DFT results

Task: estimate the WC result for the (010) surface of Ga4BNP4 [Cm] (7.2 Å film) (remark: doubtful: it includes the strain energy of another functional's geometry).
Answer: surface energy 0.8 J m-2

Task: estimate the HSE06 result for NaRuF6 [R-3].
Answer: theoretical largest energy gap near the Fermi level 3.740 eV, theoretical ε(lowest unoccupied) − ε(highest occupied) 3.740 eV and highest spin magnetic moment among all atomic sites 2.284 Bohr magnetons

Q: What does HSE06 give for Ba2CaPbTi4O12 [Fmm2]?
A: The avg. distance from Ca to its 11 NNs is 2.748 angstrom.

Task: estimate the HSE06 result for a tin-for-gallium substitution (site 2 of 2) in Ga3Al5P8 [Amm2] (1 in 6) (remark: doubtful).
Answer: substitution energy 2.1 eV

Q: What does PBEsol give for the (110) surface of TlTaF6 [Fm-3m] (10.0 Å film)?
A: The theoretical band gap is 4.4 eV.

Task: estimate the rMS-RPBEl result for the (11-20) surface of Al5P2Sb3 [R3m] (4.2 Å film) (remark: doubtful: it includes the strain energy of another functional's geometry).
Answer: surface energy 0.4 J m-2

Task: estimate the HSE12s result for a neutral Al-on-Bi antisite in Hf3Zr3AlBi2 [P-62m] (27-atom cell).
Answer: electronic density of states near the Fermi level (within about 0.4 eV) 0.455 states/eV per atom

Q: What does r2SCAN give for the (100) surface of SrCuAsF [P4/nmm] (10.2 Å film)?
A: The work function is 3.6 eV.

Task: estimate the SevenNet-0 (machine-learned potential) result for LaSeO3F [P-1].
Answer: VRH shear modulus G 15.18 GPa, Hill Young's modulus E_H 40.53 GPa, Hill-averaged Poisson ratio 0.335, longitudinal sound speed in the polycrystalline material 3.933 km/s, transverse elastic wave velocity in the polycrystal 1.958 km/s and Debye temperature derived from elastic moduli 241.3 K

Task: estimate the r2SCAN result for the (010) surface of NaAuSe2 [P21/c] (12.5 Å film).
Answer: theoretical band gap 0.2 eV

Task: estimate the MACE-MPA-0 (machine-learned potential) result for TiNb2CN2 [I4/mmm].
Answer: enthalpy of formation -1.0 eV/atom

Task: estimate the PET-OMat-S (machine-learned potential) result for La2FeCoCGe2 [Cm].
Answer: VRH shear modulus G 46.19 GPa, Hill Young's modulus E_H 117.2 GPa, Hill-averaged Poisson ratio 0.268, longitudinal sound speed in the polycrystalline material 4.537 km/s, transverse elastic wave velocity in the polycrystal 2.554 km/s and Debye temperature derived from elastic moduli 320.3 K

Q: What does r²SCAN+D3(BJ) give for a 2D sheet of OsOCl2 [Immm] (1 layer) (remark: doubtful)?
A: The work function is 5.2 eV.

Q: What does LDA give for a neutral Sn vacancy (site 1 of 3) in Sn3GeSSe7 [P3m1] (48-atom cell, from the pure elements)?
A: The formation enthalpy is 2.2 eV.

Q: What does SCAN+rVV10 give for Sn2GeZnO4 [Pm]?
A: The reciprocal of the direction-averaged inverse hole effective mass is 0.505 mₑ.

Task: estimate the HSEsol+SOC result for Sc5IrNi4 [P4/mmm].
Answer: theoretical band gap 0.0 eV